Simulation summary

Crystal & Symmetry & Functional & n$_{max}$ at 1550 nm \\
\hline
trigonal B$_{4}$SSe$_{11}$W$_{4}$ & P-3m1 & r2SCAN+rVV10 with the gap of HSE06, with independent particles & 3.41 \\
MgCd3Ge2Te3Se3 & R3m & r2SCAN+rVV10 with the gap of HSE06, with independent particles & 3.75 \\
CdGeTeSe & P3m1 & r2SCAN+rVV10 with the gap of HSE06, with independent particles & 3.62 \\